1. Rb3(O2)2F (Immm): r²SCAN modulus of rigidity (G) 10 GPa, elastic modulus 27 GPa